Simulation summary

Ta2Mo2O11 (tantalum molybdenum oxide) (R-3m, No. 166), scheme: MBD-FI, parts: layers; HSE06+TS (on r2SCAN+D4's structures); interlayer binding energy at the HSE06+TS level: 38.79 meV/Å^2
LiTlHPO3 (C2, No. 5), scheme: MBD-FI, parts: layers; HSE06+TS (on r2SCAN+rVV10's structures) (remark: unreliable with an alkali metal); interlayer binding energy at the HSE06+TS level: 31.3 meV/Å^2